Calculated properties

Calculations on O_N in alpha-Si₃N₄ (on the 6c site with 3 Si neighbours at a mean 1.73 Å) with r²SCAN with HSE06 band edges (remark: such peaks were too low in GaN; this method missed its lab check on levels) yield a photoluminescence peak energy for radiative recombination of a valence-band hole with the defect in charge state -1 of 2.54 eV. Calculations on the gas-phase dissociative ionization e⁻ + Zr(vinyl)(OMe)3 → Zr(vinyl)(OMe)2 + OCH3⁺ (rearranged) + 2 e⁻ with ωB97M-V//ωB97X-D3(BJ) (remark: not checked against measurements) yield a 0 K thermochemical limit for the reaction of 12.06 eV. With DFT (LDA), we obtain for a 4-layer stack of MoSe2 in AbA BcB CaC BcB stacking (sites lettered from the bottom, anions in capitals) (remark: not checked against measurements) a V_2 − V_1 (mean electrostatic potential at each layer's atoms, layers numbered from the bottom) of -53.7 mV, a V_3 − V_2 (mean electrostatic potential at each layer's atoms, layers numbered from the bottom) of -64.9 mV and a V_4 − V_3 (mean electrostatic potential at each layer's atoms, layers numbered from the bottom) of 49.6 mV. Calculations on the reaction Si2H6(g) → Si2H5* + H* (dissociative adsorption) at the two atoms of one dimer (bare Si and bare Si) on otherwise Cl-terminated Si(001)-(2×1) (2.36 nm² cell) with RPBE//r²SCAN+rVV10 (remark: not checked against measurements) yield a pre-reaction adsorption energy, negative when bound of -0.01 eV and a ΔE_rxn from the separated reactants to the product of -1.55 eV. Calculations on 3R-ZrCl₂ (R3m, no. 160) with r²SCAN+rVV10//rev-vdW-DF2 (remark: not checked against measurements) yield a formation energy of -2.0 eV per atom. Measurements on ZrCl2 (phase not stated) find a formation enthalpy of -502 kJ/mol (298.15 K). Calculations on a neutral Rb atom interacting with a neutral Sb atom in vacuum (lowest electronic state found, head-on collision, by centre-of-mass energy) with scalar-relativistic r²SCAN (remark: not checked against measurements) yield a distance of closest approach at 1 eV of 2.457 angstrom, a distance of closest approach at 3 eV of 2.200 angstrom, a distance of closest approach at 10 eV of 1.858 angstrom, a distance of closest approach at 30 eV of 1.553 angstrom, a distance of closest approach at 100 eV of 1.223 angstrom and a distance of closest approach at 300 eV of 0.943 angstrom. With ωB97M-V//r²SCAN+rVV10, we obtain for NF3 adsorbed on bare Si0.5Ge0.5(100), with buckled dimers (p(2×2)) (coverage 0.82 per nm², intact) (remark: the same calculation in r2SCAN+rVV10 missed its lab check; one random arrangement of the alloy; at best metastable, as a reacted form is lower in r2SCAN+rVV10) an E_ad (negative values indicate attraction to the surface) of -0.35 eV. Calculations on the gas-phase abstraction Ru(C6H6)(chd) + CH3 → Ru(cyclo[CH2CHCHCHCHCH])(C6H6) + CH4 (chd: 1,3-cyclohexadiene) with PBE0-D3(BJ)//ωB97X-D3(BJ) (remark: the same calculation in ωB97M-V missed its lab check on activation energies) yield a 298 K activation enthalpy for the doublet channel measured from the separated-reactant asymptote of 18.3 kJ/mol. With DFT (r2SCAN), we obtain for a Ga atom (neighbours O at 1.83, 1.84 and 1.85 Å; H at 1.63 Å; nearest metal Ga at 2.75 Å; 1.63 Å from the defect) at an O vacancy holding one H (charge +1; as H on metal; the missing O was bonded to 3 Ga; nearest metals Ga at 1.8 Å, Ga at 1.8 Å, Ga at 2.2 Å, Ga at 3.5 Å and Ga at 3.9 Å) in amorphous In-Ga oxide (In:Ga = 1:5) (remark: not checked against measurements; a learned potential made the glass; without the cell's charged background, about 0.2 eV higher per unit of positive charge; with the core hole its sign may differ) a Ga 1s BE shift (initial state only) vs. mean Ga BE of the defect-free film of 0.49 eV and an initial-state gallium 1s core-electron binding energy minus that of the same atom without the defect of 0.75 eV. Calculations on an O atom (neighbours Ga at 1.79 Å (which has 4 O), Ga at 1.82 Å (4 O), In at 2.55 Å (4 O); 2.3 Å from the defect) at an O vacancy (charge 0; the missing O was bonded to 2 In and 1 Ga; nearest metals In at 1.0 Å, In at 2.2 Å, Ga at 2.9 Å, Ga at 3.4 Å and Zn at 3.7 Å) in a-InGaZnO₄ obtained at a quenching rate of 270 K ps⁻¹ with r²SCAN with half a core hole (remark: such values missed their lab check; a learned potential made the glass; the structure isn't a minimum in HSE06) yield a ΔE_onset (O K-edge XAS, relative to the same atom without the defect) of -0.86 eV and an O K-edge XANES centroid shift (same atom, with defect minus without) of -0.27 eV. Calculations on an m-ZrO₂ (1̄11) slab in vacuum (P21/c, 6 cation layers) (bare, doped with 2 N for O and 1 O vacancy per 44 Å² cell, dopants in the outermost cation layer) with r²SCAN+rVV10 (remark: not checked against measurements) yield a mean number of cations bound to N of 4, a ⟨d_bond⟩ of N of 2.135 angstrom, an average Bader charge of N of -1.67 e, a shortest N–N distance of 3.70 angstrom, a shortest N–V_O distance of 3.04 angstrom and a mean bond-vector change far from the dopant atoms of 0.01 angstrom. Calculations on the gas-phase reaction Fe(CO)4(OH2) → Fe(CO)3(OH2) + CO with r²SCAN-D4//PBE0-D3(BJ) (remark: this method missed its lab check; a ground state's spin is unsure) yield a bond strength as the dissociation enthalpy at T = 298 K of 131.0 kJ/mol. With ωB97M-V/C-PCM//B3LYP-D4, we obtain for Ge–Si hydrolysis (cluster: GeH(SiH₃)F-SiH₃, model for: SiGe, reagent and solvent: water) (3 further explicit waters, in pure water, associative path) (remark: this method missed its lab check) a complexation free energy at 25 °C (reactant complex minus separated reactants) of 16.5 kJ/mol, a G(first intermediate, adduct) − G(separated reactants) at 25 °C of 12.4 kJ/mol, a ΔG(separated reactants → TS2) for Ge–Si bond cleavage with transfer of hydrogen at 25 °C of 177.4 kJ/mol, a ΔG(separated reactants → Int2) at 25 °C, with the bond cleaved and a new substituent on the central atom of 171.5 kJ/mol, a Gibbs energy ΔG of transition state 3 (involving 2 hydrogen transfers) at 25 °C referenced to the reactants at infinite separation of 169.7 kJ/mol and a free energy of the product complex with respect to the isolated reactants at 25 °C of 0.2 kJ/mol. With rev-vdW-DF2//r²SCAN+rVV10, we obtain for tetrakis(dimethylamido)titanium adsorbed on amorphous SiO2 with 4.1 OH per nm² (1.45 nm² cell) (remark: not checked against measurements; one patch of a glass that a learned potential made; the slab has a lower form) an energy of molecular adsorption, with negative values meaning bound of -1.15 eV. Calculations on SiI adsorbed on Si-terminated C54-TiSi2(111) with r²SCAN+rVV10//rev-vdW-DF2 (remark: the same calculation in rev-vdW-DF2 missed its lab check) yield a ΔE_f (vs. SiH₄(g), HI(g), H₂(g)) of -1.01 eV. With r²SCAN+rVV10//rev-vdW-DF2, we obtain for the reaction HiPr-amd* → iPr-amd* + H* on Co/Si-terminated CoSi(100) (HiPr-amd: N,N'-diisopropylacetamidine, iPr-amd: N,N'-diisopropylacetamidinate) (remark: the same calculation in rev-vdW-DF2 missed its lab check; the slab's lower magnetic state isn't used) a reaction barrier measured from the adsorbed reactant of 0.74 eV and an E_TS relative to the gas-phase reactant of -1.53 eV. With harmonic transition-state theory on r²SCAN+rVV10//rev-vdW-DF2, we obtain for the reaction of adsorbed HCl with adsorbed O to form adsorbed OH and adsorbed Cl on iridium (111) (remark: the same calculation in rev-vdW-DF2 missed its lab check on barriers) a log10 of the forward rate constant in s⁻¹ at 200 °C, per site at unit coverages of 11.0, a log10 of the forward rate constant in s⁻¹ at 300 °C, per site at unit coverages of 11.1, a log10 of the forward rate constant in s⁻¹ at 400 °C, per site at unit coverages of 11.1 and a log10 of the site-normalized backward rate constant in s⁻¹ at unit coverages, 300 °C of 4.1. With hybrid DFT (HSE06), we obtain for V_N near the Si₄O₅N₂/Si(001) interface (0.4 Å into the amorphous Si4O5N2 from interface 1, at a site bonded to 3 Si) (remark: one site in one model; shallow levels aren't counted; the defect moves or rebonds away from this site) a most stable defect charge state with the Fermi energy at the top of the silicon valence band of 1 e and a stable defect charge at the n-type limit of the Si gap (E_F = E_CBM) of 0.00 e. Calculations on Ti₇Cl₁₆ (Pnnm, no. 58) with r²SCAN+rVV10//rev-vdW-DF2 (remark: not checked against measurements; open d shells are described poorly without a U; a lower electronic state may exist) yield a Gibbs energy of formation, harmonic approximation, 200 °C, Cl₂ pressure 1 bar, from solid Ti of -1.638 eV per atom, a Gibbs energy of formation, harmonic approximation, 300 °C, Cl₂ pressure 1 bar, from solid Ti of -1.580 eV per atom and a Gibbs energy of formation, harmonic approximation, 400 °C, Cl₂ pressure 1 bar, from solid Ti of -1.523 eV per atom. With rev-vdW-DF2, we obtain for BH₂(a) → BH(a) + H(a) on the Ru(101̄5) facet (remark: not checked against measurements) an energy of reaction with all species adsorbed separately of -0.20 eV. With harmonic transition-state theory on RPBE//rev-vdW-DF2, we obtain for HF* → F* + H* on F-precovered Mo(321) (10.8 F atoms/nm²) (1.11 nm² cell) (remark: the barrier may be too high, as the path starts above the reactants' lowest state) a log10 of the rate constant of the forward reaction in s⁻¹ at 200 °C of 4.6, a log10 of the rate constant of the forward reaction in s⁻¹ at 300 °C of 5.9, a log10 of the rate constant of the forward reaction in s⁻¹ at 400 °C of 6.8, a log10 of the site-normalized backward rate constant in s⁻¹ at unit coverages, 300 °C of 3.7 and a base-10 logarithm of the reaction probability per incident gas molecule at 300 °C, if not blocked by the layer of -8.8. With harmonic transition-state theory on RPBE//rev-vdW-DF2, we obtain for the reaction CNH* → NH* + C* on Si-terminated MnP-type RhSi(011) (axes b < a < c) (remark: the barrier may be too low, as DFT didn't follow the whole path) a log10 of the rate constant of the forward reaction in s⁻¹ at 200 °C of -11.7, a log10 of the rate constant of the forward reaction in s⁻¹ at 300 °C of -7.3, a log10 of the rate constant of the forward reaction in s⁻¹ at 400 °C of -4.2 and a log10 of the site-normalized backward rate constant in s⁻¹ at unit coverages, 300 °C of 3.9. With DD-RSH-CAM, we obtain for Si on As's site in zinc-blende AlAs (F-43m) (remark: this method missed its lab check) a (0/−) charge transition level above the VBM of 0.79 eV and a (0/−) charge transition level below the CBM of 1.44 eV. Calculations on N on O's site next to a vacancy of Mg in MgO (Fm-3m) (charge -2, spin 1/2, about C4v symmetry) with r²SCAN on HSE06 geometries yield a total spin population on the Mg atoms of 0.05 electrons, a total spin population on the N atoms of 0.84 electrons and a total spin population on the O atoms of 0.12 electrons.